Calculated properties

Ta2PdS6 (C2/m, #12) | rev-vdW-DF2 | mean layer spacing 5.830 Å
Ti (titanium) (Fm-3m, #225), neutral B interstitial (B_i), simulation box of 27 atoms | GGA-PBEsol | largest atomic shift in the host crystal 0.129 Å